First-principles data

With r2SCAN+rVV10, we obtain for bilayer MoSSe with the Se–Se interface (S–Mo–Se/Se–Mo–S) and AbA BcB stacking (-4% in-plane biaxial strain, sites labeled bottom to top, uppercase for anions and lowercase for cations) (remark: not checked against measurements) an interlayer gap Δz between the interfacial atomic planes of 3.376 angstrom, a potential step (top vacuum minus bottom vacuum) of -21.9 mV, an interlayer C-mode frequency (rigid-layer approximation) of 16.1 cm-1, an ω_LBM (rigid layers) of 30.6 cm-1, an energy splitting of the two highest occupied bands at K of 27 meV and a mean on-site electrostatic potential of the top layer with respect to that of the bottom layer of -19.5 mV.
Calculations on the MoGe2N4/MoGe2N4 bilayer at 0° twist in AbBcBbA BcCaCcB registry (anion positions in capital letters, lowest atomic plane first) with DFT (LDA) (remark: not checked against measurements) yield an interlayer gap Δz between the interfacial atomic planes of 2.847 angstrom, a potential step (top vacuum minus bottom vacuum) of 119.6 mV, an interlayer C-mode frequency (rigid-layer approximation) of 16.4 cm-1, an ω_LBM (rigid layers) of 25.1 cm-1 and a mean on-site electrostatic potential of the top layer with respect to that of the bottom layer of 118.0 mV.
With optB86b-vdW, we obtain for parallel CdI2-type ZnCl2 bilayer, AbC AbC stacking (sites lettered from the bottom, anions in capitals) (anion positions in capital letters, lowest atomic plane first) (remark: not checked against measurements) an interlayer gap Δz between the interfacial atomic planes of 3.075 angstrom, an interlayer C-mode frequency (rigid-layer approximation) of 17.3 cm-1 and an ω_LBM (rigid layers) of 36.6 cm-1.
With optB86b-vdW, we obtain for a bilayer of GaSe-type GaInSe2 (Se-Ga-In-Se from the bottom) in AbbA BaaB stacking (anion positions in capital letters, lowest atomic plane first) (remark: not checked against measurements; sensitive to the choice of valence shells) an interlayer gap Δz between the interfacial atomic planes of 3.148 angstrom.
With optB86b-vdW, we obtain for a bilayer of GaSe-type GaInS2 (S-In-Ga-S from the bottom) on ZrS2 in AbC AbbA stacking (stacking order: bottom → top, anions: uppercase, in-plane lattices: strained to match) (remark: not checked against measurements) an interlayer gap Δz between the interfacial atomic planes of 2.944 angstrom, a potential step (top vacuum minus bottom vacuum) of 394.6 mV, an interlayer C-mode frequency (rigid-layer approximation) of 18.0 cm-1 and an ω_LBM (rigid layers) of 34.2 cm-1.
Calculations on a bilayer of SnSSe (S-Sn-Se from the bottom) on SnSSe (Se-Sn-S from the bottom) in AcB CbA stacking (anion positions in capital letters, lowest atomic plane first) with DFT (LDA) (remark: not checked against measurements) yield an interlayer gap Δz between the interfacial atomic planes of 2.868 angstrom, an interlayer C-mode frequency (rigid-layer approximation) of 15.5 cm-1 and an ω_LBM (rigid layers) of 29.5 cm-1.